{"formula": "NaSr2Pd3Zn2", "sg": "Cmcm", "xc": "r2SCAN", "volume [Å³/atom]": 22.4}
{"formula": "LuZnF5", "sg": "P2/c", "xc": "PBE", "volume [Å³/atom]": 13.3}